C10H10ClN3O2S (P-1) by r2SCAN+rVV10 => dNN(C–H) 1.08 Å, dNN(O–N) 1.23 Å, dNN(C–N) 1.32 Å, dNN(C–S) 1.73 Å, dNN(C–Cl) 1.81 Å
Rh5Zn2InB2 (P4/mbm) by DFT (r2SCAN) => dNN(Rh–B) 2.11 Å, dNN(Rh–In) 2.66 Å, dNN(Zn–B) 2.67 Å
SrY3Rh8 (R3m) by DFT (r2SCAN) => dNN(Rh–Rh) 2.63 Å, dNN(Y–Rh) 3.08 Å, dNN(Sr–Rh) 3.12 Å
HoPd2Si2 (I4/mmm) by DFT (r2SCAN) => dNN(Si–Si) 2.31 Å, dNN(Pd–Si) 2.45 Å, dNN(Ho–Si) 3.13 Å
La2Pt4InGa3 (P-4m2) by DFT (r2SCAN) => dNN(Pt–Ga) 2.48 Å, dNN(Pt–In) 2.68 Å, dNN(La–Pt) 3.31 Å
Mg4Au5Al (P4/mmm) by DFT (r2SCAN) => dNN(Au–Al) 2.73 Å, dNN(Mg–Au) 2.83 Å
InPuBr4 (C2/c) by r2SCAN+rVV10 => dNN(Pu–Br) 2.81 Å, dNN(In–Br) 3.19 Å
Y4GaSeS2 (P2/m) by DFT (r2SCAN) => dNN(Y–S) 2.79 Å, dNN(Y–Ga) 2.82 Å, dNN(Y–Se) 2.89 Å
MnTi3S8 (R-3m) by r2SCAN+rVV10 => dNN(Mn–S) 2.36 Å, dNN(Ti–S) 2.41 Å
C10H16CoO10 (P-1) by r2SCAN+U+rVV10 => dNN(H–O) 0.98 Å, dNN(H–C) 1.08 Å, dNN(C–O) 1.25 Å, dNN(Co–O) 2.06 Å
Ca2Pt4CuSi3 (P-4m2) by DFT (r2SCAN) => dNN(Pt–Si) 2.34 Å, dNN(Pt–Cu) 2.48 Å, dNN(Ca–Pt) 3.14 Å
Dy2Ni2Al (Immm) by DFT (r2SCAN) => dNN(Ni–Ni) 2.51 Å, dNN(Ni–Al) 2.52 Å, dNN(Dy–Ni) 2.84 Å